formula; symmetry; case; functional; remark; result
pseudomorphic V on single-layer WS₂; -; -; rev-vdW-DF2; the same calculation in r2SCAN+rVV10 missed its lab check on wetting; "energy change per atom on transferring metal from its unstrained bulk to monolayer 1 (negative when it wets) 1.84 eV; energy cost per atom of growing monolayer 2 from strain-free bulk metal 0.25 eV; energy cost per atom of growing monolayer 3 from strain-free bulk metal 0.49 eV; Δγ for the first monolayer, bulk-metal reference 3.38 J m⁻²"
interstitial Cl in amorphous InGaZnO4 of low density (5.53 g/cm³); -; at a site where it rests at charge -1 as a chloride ion, with Cl bonded to Zn at 2.32 Å, Fermi level at the conduction band minimum, against ½Cl2; HSE06 hybrid DFT; "a learned potential made the glass; not checked against measurements; one site in one model"; formation energy at charge -1 -1.18 eV
hydroxylated ZrO₂(1̄11) in the monoclinic phase, with 4.5 bridging OH/nm²; -; "reaction [C4H9S]* + Hf(NMe2)4 → NMe2* + [C4H9S]Hf(NMe2)3 (Hf(NMe2)4 = tetrakis(dimethylamido)hafnium) at a full inhibitor layer of butanethiol (bound by BuSH + OH* → C4H9S* + H2O; 3.0 per nm²), less one molecule per cell,, surface cell area 1.33 nm², p = 10 Pa"; transition-state theory on ωB97M-V//r2SCAN+rVV10; "not checked against measurements; no saddle was found; the adsorbed product is only the whole precursor, with a bridging ligand; the products lie above the transition state; with estimated vibrations"; "log10 of the net rate per site in s⁻¹ at 150 °C, ignoring competing reactions -6.4; log10 of the net rate per site in s⁻¹ at 250 °C, ignoring competing reactions -4.5; log10 of the net rate per site in s⁻¹ at 350 °C, ignoring competing reactions -3.2"
hexagonal molybdenum ditelluride; -; carbon interstitial, μi = μi(pure element) for every species; r2SCAN+rVV10 with HSE06 band edges; "a lower state may be missing; not checked against measurements"; "defect formation enthalpy with the Fermi energy at midgap 2.69 eV; most stable charge state with the Fermi level at midgap 0.00 e"
Al3Ti; I4/mmm; free-standing 0.23 nm thick (112) film, D022 structure, 1 atomic layer; r2SCAN meta-GGA; magnetic here, unlike the bulk, perhaps spuriously; electronic density of states at the Fermi energy, N(EF) 0.690 states/(eV atom)
amorphous SiO2 with 4.1 OH per nm²; -; "C atom (in C8H11O2Si; bonded to 2 C and Si) of the adsorbed product of the step O-H* + SiPh(OMe)3 → O-SiPh(OMe)2* + MeOH, coverage 0.69 per nm²"; HSE06 ΔSCF on r2SCAN+rVV10 geometries; "not checked against measurements; one small patch, and a learned potential made the glass; the surface is metastable, as it has a lower form; the product may have lower forms"; core-level C 1s binding-energy shift (relative to C bonded to 2 C and Si in gaseous SiPh(OMe)3) -0.05 eV
adsorbate-free Si(001)-(2x1); -; band of the Si-H stretch of SiH bonded to three Si (one mode per cell) at the reacting site after the step NH3(g) → NH2* + H* (at the two atoms of one dimer (bare Si and bare Si)), slab model with a cell area of 2.4 nm²; r2SCAN+rVV10; the product may have lower forms; "ν̃_harm 2155 cm^-1; anharmonic vibrational frequency in the Morse approximation 2074 cm^-1; harmonic frequency with H replaced by D 1550 cm^-1"
amorphous In-Ga-Zn oxide (In:Ga:Zn = 1:3:6); -; "O atom (bonded to 1 In, 1 Ga and 1 Zn; 2.71 Å from the defect) at an O vacancy (charge 0; the missing O was bonded to 1 In, 1 Ga and 1 Zn; nearest metals Ga at 1.7 Å, In at 1.8 Å, Zn at 2.5 Å, Zn at 3.3 Å and Zn at 3.5 Å)"; LAK on r2SCAN geometries; "such values missed their lab check; a learned potential made the glass"; ¹⁷O quadrupolar coupling constant C_Q 3.73 MHz